DFT results

1. FeCoGe4 (No. 65): DFT-r2SCAN elastic constant C11 318 GPa, elastic constant C12 -10.1 GPa, elastic constant C13 73.0 GPa, elastic constant C22 315 GPa, elastic constant C23 76.2 GPa, elastic constant C33 163 GPa
2. L21 Ni2TaGa: DFT-r2SCAN Ni 3d contribution to N(EF) in states per eV per Ni atom 0.49, Ta 5d contribution to N(EF) in states per eV per Ta atom 0.62, Ga 4s contribution to N(EF) in states per eV per Ga atom 0.012, Ga 4p contribution to N(EF) in states per eV per Ga atom 0.19
3. RbPbIO6 (No. 182): DFT-r2SCAN elastic constant C11 128 GPa, elastic constant C12 78.9 GPa, elastic constant C13 17.5 GPa, elastic constant C33 38.9 GPa, elastic constant C44 13.2 GPa
4. BaAg2Nb2O7 (Imm2): DFT-r2SCAN Vzz at the Nb nucleus 3.21 ×10²¹ V/m², EFG asymmetry parameter η at the Nb site 0.61, unsigned quadrupole coupling constant (QCC) of Nb 24.8 MHz, Nb NQR frequency ν_NQR (highest line) 4.01 MHz
5. KNaCdO2 (No. 12): DFT-r2SCAN energy above the convex hull 22 meV atom⁻¹, cohesive energy 3.04 eV atom⁻¹, ρ 3.84 g/cc
6. YBi3O4Cl4 (No. 25): r²SCAN+rVV10 effective hole mass parallel to a 0.76 mₑ, mh* (∥ b) 1.4 mₑ
7. LaPtAl11 (No. 12): DFT-r2SCAN mean Bader effective charge QB of La 1.28 e, mean Bader effective charge QB of Pt -4.01 e, mean Bader effective charge QB of Al 0.25 e
8. Rb5ClF4 (No. 12): r²SCAN+rVV10 shifted to the HSE06 gap RI (long-wavelength limit) 1.48, optical permittivity ε_opt 2.20, refractive index at a wavelength of 589 nm 1.49, birefringence in the long-wavelength limit 0.006, refractive-index anisotropy at 589 nm 0.006, Abbe no. 73
9. AcPdI (R-3m): r²SCAN+rVV10 formation enthalpy -1.3 eV atom⁻¹
10. LiPd2Au5 (I4/mmm): DFT-r2SCAN 4d-projected electron count per Pd site in the occupied bands 9.4, Pd 4d-band center vs. EF (occupied states) -2.30 eV, 5d-projected electron count per Au site in the occupied bands 9.8, Au 5d-band center vs. EF (occupied states) -4.20 eV
11. La2MnScSe6 (No. 14): r²SCAN+rVV10 La 5d contribution to N(EF) in states per eV per La atom 0.005, La 4f contribution to N(EF) in states per eV per La atom 0.003, Mn 3d contribution to N(EF) in states per eV per Mn atom 0.061, Sc 3d contribution to N(EF) in states per eV per Sc atom 0.022, Se 4p contribution to N(EF) in states per eV per Se atom 0.037
12. Rb2SmAcTe4 (No. 10): r²SCAN+rVV10 electron effective mass me* along the b direction 0.47 mₑ, electron effective mass at 4° from the a axis 0.50 mₑ, effective electron mass at 4° to the ab-plane normal 0.78 mₑ